| Crystal | Symmetry | Functional | Formation energy per atom [eV/atom] |
|---|---|---|---|
| orthorhombic Sr4RhGa3 | Pmm2, No. 25 | r2SCAN | -0.48 |